Calculated properties

Calculations on tetrakis(dimethylamido)hafnium adsorbed on a full inhibitor layer of bis(dimethylamino)dimethylsilane (bound by SiMe2(NMe2)2 + H* → SiC4H12N* + C2H7N; 2.1 per nm²), less one molecule per cell, on amorphous SiO2 with 4.1 OH per nm² (1.45 nm² cell, gas at 10 Pa) with transition-state theory on HSE06-D3(BJ)//r²SCAN+rVV10 (remark: not checked against measurements; one patch of a glass that a learned potential made; the reference layer relaxed to a lower form; the slab has a lower form; with estimated vibrations) yield a log10 of the equilibrium site occupancy (fraction of sites) by the intact molecule at 250 °C, neglecting reactions of -7.3.